Computed values

Within PBEsol, SrRuGa (P4/nmm) is found to have a near-Fermi-level density of states (DOS, window half-width ≈ 0.2 eV) of 0.693 states/eV per atom, a Voigt–Reuss–Hill shear modulus of 23.07 GPa, a Hill-averaged Young's modulus of 58.89 GPa, an elastic stiffness coefficient c11 of 110.4 GPa, an elastic stiffness coefficient c12 of 57.42 GPa and an elastic stiffness coefficient c13 of 20.73 GPa.